DFT results

compound & symmetry & system & functional & volume per atom [A^3/atom] \\
\hline
VNi$_5$ & C2/m, no. 12 & uniaxial strain ∥ [001]: +1% & MEAM (force field) & 11.7 \\